Calculated properties

[r²SCAN] Ga₆Te₄SeS, atomically thin sheet: mixing energy relative to isostructural Ga₃Te₂Se and Ga₃Te₂S sheets = 0.331 meV/atom